Crystal  Case  Method  Remark  Harmonic frequency [cm^-1]
(110)-oriented silicon with hydrogen surface termination outside the reaction site  band of the bend of H bonded to two Si (one mode per cell) at the reacting site after the step SiH2CH3* → SiH* + CH4(g) (at two bonded surface atoms (Si-SiH2CH3 and Si-H)), computational cell 1.3 nm² in area  DFT-PBEsol  the product may have lower forms  682